First-principles data

Q: What does BLYP give for Mg3N6Ti2Zr in #12?
A: The hole mass (harmonic mean over directions) is 0.446 m_e and the energy of mixing from MgTiN2 and MgZrN2 in the R-3m structure is 19.62 meV/atom.

Task: estimate the TASK result for FO4Rb3Se in #215 (remark: doubtful).
Answer: hole mass (harmonic mean over directions) 4.631 m_e

Task: estimate the HSE06 result for In2GaAuO6 in P-1 (remark: doubtful).
Answer: hole mass (harmonic mean over directions) 2.059 m_e

Task: estimate the r2SCAN+D3(BJ) result for TeAsBr in P63mc.
Answer: hole mass (harmonic mean over directions) 0.657 m_e

Q: What does r2SCAN+rVV10 give for Hf2PtSSe5 in #156?
A: The hole mass (harmonic mean over directions) is 0.956 m_e.

Q: What does r2SCAN+D3(BJ)-ATM give for AuCsPRb in #11?
A: The hole mass (harmonic mean over directions) is 1.133 m_e.

Task: estimate the r2SCAN+rVV10 result for CdZn3Hg2S5Se in Cm.
Answer: hole mass (harmonic mean over directions) 0.295 m_e

Task: estimate the r2SCAN result for BaHfLi2O4 in #121.
Answer: hole mass (harmonic mean over directions) 1.448 m_e

Q: What does r2SCAN give for GaInS2 in #15?
A: The hole mass (harmonic mean over directions) is 0.635 m_e, the shear modulus (Hill average) is 10.25 GPa, the Young's modulus (Hill average) is 26.59 GPa, the highest zone-centre vibration of the computed cell is 385.4 cm⁻¹, the Poisson's ratio (Hill average) is 0.297 and the longitudinal speed of sound in a polycrystal is 2.922 km/s.

Q: What does HLE17 give for IrKTe2 in #164 (remark: doubtful)?
A: The hole mass (harmonic mean over directions) is 1.771 m_e.

Q: What does r2SCAN give for Li2NaO3 in #155?
A: The hole mass (harmonic mean over directions) is 2.295 m_e and the highest zone-centre vibration of the computed cell is 796.5 cm⁻¹.

Task: estimate the PBEsol+SOC result for AgCl6Na2Sc in #148.
Answer: hole mass (harmonic mean over directions) 1.639 m_e

Task: estimate the PBEsol result for Cd3MgS3Te in #160.
Answer: hole mass (harmonic mean over directions) 0.323 m_e, shear modulus (Hill average) 15.96 GPa, Young's modulus (Hill average) 43.55 GPa, elastic constant C11 79.02 GPa and elastic constant C12 42.50 GPa

Task: estimate the HISS+SOC result for BiCsF6K2 in #146 (remark: doubtful).
Answer: hole mass (harmonic mean over directions) 7.015 m_e

Task: estimate the mBJ result for HgS3Se3Zn5 in #156.
Answer: hole mass (harmonic mean over directions) 0.578 m_e

Task: estimate the r2SCAN+D3(BJ) result for CaHgAsCl in R-3m (remark: doubtful: the gap is so narrow that the bands may be inverted).
Answer: hole mass (harmonic mean over directions) 0.222 m_e

Task: estimate the r2SCAN result for MgPb3S2Se2 in R3m.
Answer: hole mass (harmonic mean over directions) 0.197 m_e

Q: What does r2SCAN give for SrHgC2O6 in R-3?
A: The hole mass (harmonic mean over directions) is 2.008 m_e.

Q: What does r2SCAN give for CsKLi2S2 in #99?
A: The hole mass (harmonic mean over directions) is 1.147 m_e.

Task: estimate the PBEsol result for Cl6LaLi2Na in #146 (remark: doubtful).
Answer: hole mass (harmonic mean over directions) 1.792 m_e

Task: estimate the r2SCAN+D3(BJ) result for GaPSiTe in #156.
Answer: hole mass (harmonic mean over directions) 0.357 m_e

Q: What does GLLB-SC give for AlN2Sc in #160 (remark: doubtful)?
A: The hole mass (harmonic mean over directions) is 2.293 m_e.

Q: What does SOGGA give for Hf2O8PbSn in #5?
A: The hole mass (harmonic mean over directions) is 2.453 m_e.

Q: What does HISS give for CdCuS3Sc in #8 (remark: doubtful)?
A: The hole mass (harmonic mean over directions) is 0.785 m_e.

Q: What does PBEsol give for B2Si3GeP2 in C2?
A: The hole mass (harmonic mean over directions) is 0.276 m_e, the shear modulus (Hill average) is 92.14 GPa, the Young's modulus (Hill average) is 219.8 GPa, the highest zone-centre vibration of the computed cell is 758.7 cm⁻¹, the energy of mixing from BSi2P and BGe2P in the I-42d structure is 1.494 meV/atom and the Poisson's ratio (Hill average) is 0.193.

Task: estimate the MS-PBEl result for GaO3Si in #162.
Answer: hole mass (harmonic mean over directions) 1.096 m_e

Task: estimate the vdW-DF-cx result for Ag2AlBS4 in #82.
Answer: hole mass (harmonic mean over directions) 0.879 m_e

Q: What does WC give for GaNbO4 in F-43m (remark: doubtful)?
A: The hole mass (harmonic mean over directions) is 3.594 m_e.

Q: What does r2SCAN give for Ag3K4NaO4 in #121 (remark: doubtful)?
A: The hole mass (harmonic mean over directions) is 2.063 m_e.

Q: What does PBEsol+SOC give for CaH6Pd in #166?
A: The hole mass (harmonic mean over directions) is 0.308 m_e, the shear modulus (Hill average) is 29.24 GPa, the Young's modulus (Hill average) is 71.74 GPa, the elastic constant C11 is 89.55 GPa and the elastic constant C12 is 23.01 GPa.

Q: What does r2SCAN+D3(BJ) give for Br3ClHf2S4 in #1?
A: The hole mass (harmonic mean over directions) is 1.923 m_e, the highest zone-centre vibration of the computed cell is 553.9 cm⁻¹ and the energy of mixing from HfS2Br2 and HfS2Cl2 in the P-1 structure is 2.334 meV/atom.

Q: What does MS2 give for GaH5K2 in #123?
A: The hole mass (harmonic mean over directions) is 0.794 m_e.